A Si self-interstitial (Si_i) in diamond cubic Si (Fd-3m, No. 227) (charge +1, spin 1/2, about C3v symmetry, nucleus: Si with 4 Si at 2.35 to 2.39 Å, 5.19 Å from the atom with the most spin) was studied in DD-PBE0 on HSE06 geometries (remark: this charge is never the stable one), where its net spin on the atom (in its Voronoi cell) equals 0.015 electrons.